1. stannite Cu2ZnSiTe4 [I-42m], Au substituting for Zn, 1 in 4: hybrid DFT (HSE06) calculated largest spacing between adjacent energy levels near the Fermi level 0.856 eV, calculated HOMO-LUMO gap 0.000 eV; vs measured: undoped Cu2ZnSiTe4 (stannite, I-42m): band gap 1.47 eV (300 K, direct)
2. AcScTeO6 [P312], neutral O-site vacancy (V_O), cell size N_atoms = 27: hybrid DFT (HSE06) calculated largest spacing between adjacent energy levels near the Fermi level 3.637 eV, calculated HOMO-LUMO gap 3.637 eV